DFT results

[harmonic transition-state theory on RPBE//rev-vdW-DF2] elementary step Ir(cyclo[CCHCHCHCH])(C₂H₄)₂(ads) → Ir(C₂H₄)₂(ads) + cyclo[CCHCHCHCH](ads) on the Ir(100) surface (remark: an adsorbate's ring lies on the surface, and has nearly left its metal): log10 of the forward rate constant in s⁻¹ (200 °C) = 8.1, log10 of the forward rate constant in s⁻¹ (300 °C) = 8.9, log10 of the forward rate constant in s⁻¹ (400 °C) = 9.5
[harmonic transition-state theory on rev-vdW-DF2] the reaction C6H6* → cyclo[CCHCHCHCHCH]* + H* on Rh(100) (remark: this method missed its lab check on barriers): log10 of the forward rate constant in s⁻¹ (200 °C) = -0.2, log10 of the forward rate constant in s⁻¹ (300 °C) = 2.1, log10 of the forward rate constant in s⁻¹ (400 °C) = 3.8, log10 of the backward rate constant in s⁻¹ (300 °C, per site at unit coverages) = 8.8, log10 of the reaction probability per collision from the gas (300 °C) = 0.0
[harmonic transition-state theory on optB88-vdW//rev-vdW-DF2] CH₃CH₂I* → CH₂CH₂I* + H* on Ru(0001) precovered with 2.9 PF₃/nm², 1.02 nm² cell (remark: the same calculation in rev-vdW-DF2 missed its lab check on clean surfaces' barriers): log10 of the forward rate constant in s⁻¹ (200 °C) = 2.5, log10 of the forward rate constant in s⁻¹ (300 °C) = 4.2, log10 of the forward rate constant in s⁻¹ (400 °C) = 5.4
[harmonic transition-state theory on rev-vdW-DF2] reaction Zr(cyclo[C(CH3)CHCCHCH])(MeCp)* → Zr(MeCp)* + cyclo[C(CH3)CHCCHCH]* on Al-terminated D023-ZrAl3(110) (remark: this method missed its lab check on barriers; an adsorbate's ring lies on the surface, and has nearly left its metal; the saddle has no imaginary mode on a rigid slab; the barrier may be too low, as DFT didn't follow the whole path; DFT didn't follow the whole path): log10 of the forward rate constant in s⁻¹ (200 °C) = 1.1, log10 of the forward rate constant in s⁻¹ (300 °C) = 3.3, log10 of the forward rate constant in s⁻¹ (400 °C) = 4.8
[harmonic transition-state theory on optB88-vdW//rev-vdW-DF2] (CH₃)₂NNH₂* → CH₃N(CH₂)NH₂* + H* on Mo(110) precovered with 10.7 NH/nm², 1.12 nm² cell (remark: the same calculation in rev-vdW-DF2 missed its lab check on clean surfaces' barriers; may be too fast, as any rise to the separated fragments isn't counted): log10 of the forward rate constant in s⁻¹ (200 °C) = 0.2, log10 of the forward rate constant in s⁻¹ (300 °C) = 2.0, log10 of the forward rate constant in s⁻¹ (400 °C) = 3.3, log10 of the reaction probability per collision from the gas (300 °C, if the layer doesn't block it) = -8.0
[harmonic transition-state theory on RPBE//rev-vdW-DF2] the reaction Mo((CH3)3CN)2(N(CH3)2)2* → Mo((CH3)3CN)2(CH3NCH2)(N(CH3)2)* + H* on Si-terminated tetragonal MoSi2(112) precovered with 3.6 I per nm², 1.65 nm² cell (remark: may be too fast, as any rise to the separated fragments isn't counted; the reactant is unbound in this method, so this means little): log10 of the forward rate constant in s⁻¹ (200 °C) = -2.2, log10 of the forward rate constant in s⁻¹ (300 °C) = 0.5, log10 of the forward rate constant in s⁻¹ (400 °C) = 2.5
[harmonic transition-state theory on r2SCAN+rVV10//rev-vdW-DF2] loss of one I atom from adsorbed CH₃I to the Co/Si-terminated CoSi₂(110) surface, leaving CH₃* and I* (remark: the same calculation in rev-vdW-DF2 missed its lab check on barriers): log10 of the forward rate constant in s⁻¹ (200 °C) = 4.1, log10 of the forward rate constant in s⁻¹ (300 °C) = 5.6, log10 of the forward rate constant in s⁻¹ (400 °C) = 6.6, log10 of the backward rate constant in s⁻¹ (300 °C, per site at unit coverages) = -6.4, log10 of the reaction probability per collision from the gas (300 °C) = -2.3
[harmonic transition-state theory on optB88-vdW//rev-vdW-DF2] surface reaction SiH₃N(CH₃)₂(ads) → SiH₂N(CH₃)₂(ads) + H(ads) on Ni/Si-terminated NiSi(111) initially covered with 6.9 Cl adatoms per nm², 1.16 nm² cell (remark: the same calculation in rev-vdW-DF2 missed its lab check on clean surfaces' barriers; the surface itself rearranges; the layer rearranges into a higher form than its reference, and a lower one may exist; may be too fast, as any rise to the separated fragments isn't counted): log10 of the forward rate constant in s⁻¹ (200 °C) = -1.2, log10 of the forward rate constant in s⁻¹ (300 °C) = 1.0, log10 of the forward rate constant in s⁻¹ (400 °C) = 2.5, log10 of the reaction probability per collision from the gas (300 °C, if the layer doesn't block it) = -10.1
[harmonic transition-state theory on RPBE//rev-vdW-DF2] loss of one Cl atom from adsorbed AlH₂Cl to the Al/Ru-terminated RuAl(110) surface, leaving AlH₂* and Cl*: log10 of the forward rate constant in s⁻¹ (200 °C) = -0.9, log10 of the forward rate constant in s⁻¹ (300 °C) = 1.4, log10 of the forward rate constant in s⁻¹ (400 °C) = 3.0, log10 of the backward rate constant in s⁻¹ (300 °C, per site at unit coverages) = 11.3, log10 of the reaction probability per collision from the gas (300 °C) = 0.0
[harmonic transition-state theory on rev-vdW-DF2] reaction Ni(CH2CHCH2)(Cp)* → Ni(CH2CHCH2)* + (Cp)* on Al/Ni-terminated NiAl(110) precovered with 3.0 (Cp) per nm², 1.64 nm² cell (remark: this method missed its lab check on clean surfaces' barriers; the barrier may be too high, as the path starts above the reactants' lowest state; DFT didn't follow the whole path; may be too fast, as any rise to the separated fragments isn't counted): log10 of the forward rate constant in s⁻¹ (200 °C) = -10.4, log10 of the forward rate constant in s⁻¹ (300 °C) = -6.4, log10 of the forward rate constant in s⁻¹ (400 °C) = -3.6, log10 of the reaction probability per collision from the gas (300 °C, if the layer doesn't block it) = -19.3